We ran PBEsol ΔSCF on r2SCAN+rVV10 geometries on a surface Al atom (bonded to 3 O, H and Cl; 1.9 Å below the adsorbate-free surface's top heavy atom) beside the adsorbed product of the step O-H* + SiH2(NEt2)2 → O-SiH2(NEt2)* + HNEt2 on chlorinated α-Al2O3(0001), with 5.1 terminal Cl and 5.1 bridging OH per nm² (coverage 0.73 per nm²) (remark: its lab check passed, but had no case like this; its calibration, in a metal, may not carry over; the product may have lower forms) and found that its Al 2p3/2 BE (vs. E_vac of the adsorbate-free surface, one-point calibration to experiment) is 81.08 eV.
We ran HSE06 ΔSCF on r2SCAN+rVV10 geometries on an Al atom (bonded to 2 C and 2 Cl) of intact adsorbed [AlMe2Cl]2 on α-cristobalite SiO2(101) surface with 4.9 single silanol groups per nm² (surface coverage 0.61 nm⁻²) (remark: its lab check passed, but had no case like this; partly dissociated, with a bond stretched by over 18%; its calibration, in a metal, may not carry over) and found that its Al 2p3/2 BE (vs. E_vac of the adsorbate-free surface, one-point calibration to experiment) is 79.19 eV.